r2SCAN+rVV10 predicts that K2NiF4-type Cs2CdCl4 in I4/mmm has a density of 3.74 g/cm³, an energy above competing phases of -2 meV/atom and a cohesive energy of 3.17 eV/atom.

PBEsol gives palladinite (palladium monoxide) a rise of pressure for each kelvin at fixed volume and 300 K by PBEsol of 2.96 MPa/K and an absolute value of the mean linear thermal expansion at 300 K by PBEsol of 5.9 10⁻⁶/K.